DFT results

Compound & Theory & Eckart tunneling factor at the highest transition state (100 °C) & Eckart tunneling factor at the highest transition state (200 °C) & Eckart tunneling factor at the highest transition state (300 °C) & Eckart tunneling factor at the highest transition state (400 °C) \\
\hline
gas-phase conversion of SiHCl(NH₂)₂ to SiH(NH₂)₃ via protonolysis by NH₃ with release of HCl & ωB97M-V//ωB97X-D3(BJ) & 1 & 1 & 1 & 1 \\